Within r²SCAN+rVV10, rubidium tetrabromoaurate(III) (RbAuBr4) (space group No. 14) is found to have an electron mass (at 9° from the normal to the bc plane) of 1.6 m_e, an electron mass (along b) of 6.2 m_e and an electron mass (at 9° from c) of 24 m_e.
Ca2ScMoO6 (space group P21/c) was studied in r²SCAN+U, where its electron mass (along b) equals 0.70 m_e, its electron mass (along a) equals 0.86 m_e and its electron mass (normal to the ab plane) equals 7.9 m_e.